DFT results

* BaPd₅ in P6/mmm: DFT-LDA electronic density of states near the Fermi level (within about 0.2 eV) 0.905 states/eV per atom
* TiIrRhSn in I4̄m2: r2SCAN+rVV10 (remark: doubtful: the average over energy may be far from the value at the Fermi level itself, and can even change the other way) electronic density of states near the Fermi level (within about 0.2 eV) 0.311 states/eV per atom, avg. Fermi velocity vF 2.723 10⁵ m/s
* ZrRu2Sn in Fm-3m: optPBE-vdW electronic density of states near the Fermi level (within about 0.2 eV) 0.126 states/eV per atom
* Ta2Pd in I4/mcm: DFT (PBEsol) electronic density of states near the Fermi level (within about 0.2 eV) 0.957 states/eV per atom, Voigt–Reuss–Hill shear modulus 70.29 GPa, Hill-averaged Young's modulus 191.3 GPa, Drude ħω_p (rms average over x, y and z) 3.671 eV, ωp (basal plane) 3.265 eV, Drude ħω_p (c-axis component) 4.372 eV
* Sc₃CuAl₂ in P4/mmm: HISS electronic density of states near the Fermi level (within about 0.2 eV) 0.387 states/eV per atom
* Mg4LaY in F-43m: r2SCAN meta-GGA electronic density of states near the Fermi level (within about 0.2 eV) 0.899 states/eV per atom, Drude ħω_p (rms average over x, y and z) 3.347 eV, orientationally averaged ρλ figure of merit 15.04 10⁻¹⁶ Ω m²
* LaNiGa in P4/nmm: WC electronic density of states near the Fermi level (within about 0.2 eV) 0.654 states/eV per atom
* InAl₃N₃P in P3m1: r2SCAN meta-GGA electronic density of states near the Fermi level (within about 0.2 eV) 0.064 states/eV per atom
* Sc2CuGa3 in P3m1: vdW-DF2 electronic density of states near the Fermi level (within about 0.2 eV) 0.232 states/eV per atom
* Ta₃Ti₂ in I4/mmm: HSE06 hybrid DFT electronic density of states near the Fermi level (within about 0.2 eV) 1.462 states/eV per atom
* Hg₃CdSSe₃ in R3m: DFT (PBEsol) electronic density of states near the Fermi level (within about 0.2 eV) 0.445 states/eV per atom
* PtCu in Pm-3m: DFT (PBEsol) electronic density of states near the Fermi level (within about 0.2 eV) 1.265 states/eV per atom, avg. Fermi velocity vF 2.967 10⁵ m/s
* HfTaW₂C₄ in Cmmm, on the lattice of HfTaNb2C4: DFT (PBEsol) electronic density of states near the Fermi level (within about 0.2 eV) 0.372 states/eV per atom
* Nb₂B₃ in Imm2, on the lattice of W2B3: DFT (PBEsol) electronic density of states near the Fermi level (within about 0.2 eV) 0.418 states/eV per atom, Drude ħω_p (rms average over x, y and z) 4.550 eV, orientationally averaged ρλ figure of merit 10.25 10⁻¹⁶ Ω m²
* SnSiGe₂ in R3m, -3% biaxial strain in the (0001) plane: rev-vdW-DF2 electronic density of states near the Fermi level (within about 0.2 eV) 0.101 states/eV per atom, strain-induced change in total energy 19.76 meV atom⁻¹, mean in-plane stress (negative in compression) -4.202 GPa
* YZrBi in P4/nmm: WC electronic density of states near the Fermi level (within about 0.2 eV) 0.915 states/eV per atom
* Au₄SnSb in C2/m: DFT (PBEsol) electronic density of states near the Fermi level (within about 0.2 eV) 0.417 states/eV per atom, Drude ħω_p (rms average over x, y and z) 7.770 eV, orientationally averaged ρλ figure of merit 9.309 10⁻¹⁶ Ω m²
* CaYPt₂ in P4/mmm, -0.75% uniaxial strain along [001]: r2SCAN meta-GGA electronic density of states near the Fermi level (within about 0.2 eV) 0.406 states/eV per atom, avg. Fermi velocity vF 7.389 10⁵ m/s, strain-induced change in total energy 0.234 meV atom⁻¹, applied uniaxial stress (σ > 0 for tension) -0.667 GPa
* Pt₅Au in P4/mmm: optB88-vdW electronic density of states near the Fermi level (within about 0.2 eV) 1.542 states/eV per atom
* RuCuAl₂ in P6₃mc: LAK (remark: doubtful) electronic density of states near the Fermi level (within about 0.2 eV) 0.439 states/eV per atom
* PtAgCuAl in P4₂/mmc: optB88-vdW electronic density of states near the Fermi level (within about 0.2 eV) 0.406 states/eV per atom
* BaPd₂Au₄ in I4/mmm: r2SCAN+SOC electronic density of states near the Fermi level (within about 0.2 eV) 0.356 states/eV per atom
* Zn2SnPbSb4 in I-4, at 1.5 GPa: r2SCAN meta-GGA electronic density of states near the Fermi level (within about 0.2 eV) 0.045 states/eV per atom
* ZrTiPd in I4mm: MS2 electronic density of states near the Fermi level (within about 0.2 eV) 0.841 states/eV per atom, avg. Fermi velocity vF 3.186 10⁵ m/s
* BaCaAu2Ag2 in P-3m1, at 4 GPa: LDA (VWN) electronic density of states near the Fermi level (within about 0.2 eV) 0.298 states/eV per atom
* ZrTi₂O in Cmmm: DFT-LDA electronic density of states near the Fermi level (within about 0.2 eV) 0.625 states/eV per atom, avg. Fermi velocity vF 3.078 10⁵ m/s
* MoPd₃ in R3̄m: r2SCAN+rVV10 electronic density of states near the Fermi level (within about 0.2 eV) 0.951 states/eV per atom, avg. Fermi velocity vF 4.186 10⁵ m/s
* Ca4TeSI2 in P2/m, on the lattice of Ba4TeSI2: DFT (PBEsol) electronic density of states near the Fermi level (within about 0.2 eV) 0.653 states/eV per atom
* Ba₃Li₂Zn in P4/mmm: r2SCAN meta-GGA electronic density of states near the Fermi level (within about 0.2 eV) 1.098 states/eV per atom, Drude ħω_p (rms average over x, y and z) 2.857 eV, ωp (basal plane) 2.824 eV, Drude ħω_p (c-axis component) 2.922 eV, orientationally averaged ρλ figure of merit 21.37 10⁻¹⁶ Ω m², basal-plane ρλ 21.54 10⁻¹⁶ Ω m²
* Ca₄AlAs in P4/mmm: BEEF-vdW electronic density of states near the Fermi level (within about 0.2 eV) 0.438 states/eV per atom
* Ti₃Ir₂NiAl₃ in P6̄2m, +3% biaxial strain in the (0001) plane: WC electronic density of states near the Fermi level (within about 0.2 eV) 0.514 states/eV per atom
* Sr₄ZnIn in P4/mmm: DFT-LDA electronic density of states near the Fermi level (within about 0.2 eV) 0.815 states/eV per atom